Simulation summary

Task: estimate the DFT-HSE06 result for a (10-10) film of Ca3RhIn3Ge2 (about 13 Å thick (on the ordered crystal's own axes), with Sr for the outermost Ca).
Answer: E_vac − EF 2.8 eV

Q: What does DFT-HSE06 give for Pb substituting for Sb (site 4 of 6) in a sheet of Sb2SSeTe (1 in 18) (remark: doubtful: the cells may differ in a second way, such as a distortion that only some of them made, so their differences needn't come from the stated change)?
A: The E_vac − EF is 5.8 eV.

Task: estimate the rVV10 result for an ultrathin sheet of Ta2CrS5Se (space group #8) (1-layer-thick film) (remark: doubtful).
Answer: E_vac − EF 5.9 eV

Q: What does DFT-r2SCAN give for a (100) slab of LuFe4Ge2 (about 10 Å thick, with lead in place of the outermost germanium) (remark: doubtful)?
A: The E_vac − EF is 4.4 eV.